Calculated properties

Calculations on Cs2PtF6 in Fm-3m, no. 225 with PET-OMat-S (machine-learned potential) yield a mean atomic volume of 22.0 Å³ per atom.
With DFT (PBEsol), we obtain for YAgSi in P6_3/mmc, no. 194 a formation energy from the elements of -0.62 eV per atom.
With DFT (PBEsol), we obtain for Sr2Ta2O7 in Cmc21 (+2% biaxial strain in the (001) plane) a total energy per atom referenced to zero strain of 9.234 meV atom⁻¹ and an average in-plane stress (σxx + σyy)/2 (tensile > 0) of 5.477 GPa.
Calculations on C5H5N3O in P-1, no. 2 (external pressure of 6 GPa) with vdW-DF yield a calculated direct band gap of 2.088 eV.
Calculations on ordered In0.8Al0.2P0.2Sb0.8 in R3m, no. 160 with DFT (PBEsol) yield a DOS near EF (about ±0.2 eV) of 0.048 states/eV per atom.
Calculations on MoTiSiC3 in P3m1, no. 156 with WC (remark: doubtful: it includes the strain energy of another functional's geometry) yield a formation energy from the elements of 0.12 eV per atom.
With r2SCAN meta-GGA, we obtain for CePdAs2 in P4/nmm (remark: without LO-TO splitting) a top zone-centre optical mode of 198 cm^-1.
With rVV10, we obtain for SbPOCl8 in Pnma, no. 62 (external pressure of 1.5 GPa) a calculated VBM–CBM gap of 1.46 eV.
With DFT-LDA, we obtain for D022 NbAl3 (remark: doubtful: it includes the strain energy of another functional's geometry) a ΔE (vs. Pm-3m phase) of -163.5 meV atom⁻¹.
With BEEF-vdW, we obtain for Ag4In in R-3m, no. 166 a mean atomic volume of 20.0 Å³ per atom.
With rSCAN, we obtain for Ba2YAgO4 in P4/mmm, no. 123 a calculated VBM–CBM gap of 2.27 eV.
With DFT (PBEsol), we obtain for Zr3AlS in Cmcm, no. 63 a mean atomic volume of 19.6 Å³ per atom.
With HSE06 hybrid DFT, we obtain for LaAlSiO in P63mc (at 2.5 GPa) a mean atomic volume of 19.2 Å³ per atom.
Calculations on ordered Ga4.5In1.5N in P-3m1, no. 164 with DFT (PBEsol) yield a mean atomic volume of 17.7 Å³ per atom.
With r2SCAN meta-GGA, we obtain for MoAsP in P2/c, no. 13 (with the lattice vectors of NbAsP) a calculated VBM–CBM gap of 0.00 eV.
With HSE06@PBE, we obtain for Sr2SiCN4 in C2/m (-0.8% biaxial strain in the (001) plane) a calculated direct band gap of 2.767 eV.
Calculations on CoPS in P21/c with HSE06 hybrid DFT yield a calculated direct band gap of 1.805 eV.
With HSE06 hybrid DFT, we obtain for InGa3P2Sb2 in Cmm2 (-1.5% uniaxial strain along [100]) a calculated direct band gap of 0.471 eV.
With DFT (PBEsol), we obtain for Cr4AgHgSe8 in F-43m, no. 216 (moments aligned in the same direction) a mean atomic volume of 21.3 Å³ per atom.
With PET-OMat-S (machine-learned potential), we obtain for Y2Co4Si3P in P4mm, no. 99 a bulk modulus K of 146 GPa.
Calculations on Zn7CuO8 in P4/mmm, no. 123 ((110) plane strained biaxially by -2%) with SevenNet-l3i5 (machine-learned potential) yield a mean atomic volume of 9.9 Å³ per atom.
Calculations on HfCo2Sn in P42/mmc (no spin) with MVS yield a DOS near EF (about ±0.4 eV) of 0.835 states/eV per atom.
With DFT (PBEsol), we obtain for BaRu2Ga5 in Immm, no. 71 a formation energy from the elements of -0.33 eV per atom.
Calculations on ordered Cd0.375Mg0.625Se0.5Te0.5 in R3m, no. 160 with r2SCAN meta-GGA yield a mean atomic volume of 30.6 Å³ per atom.